Simulation summary

We ran SevenNet-0 (machine-learned potential) on InScO3 (R32) and found that its c<sub>44</sub> is 61.29 GPa.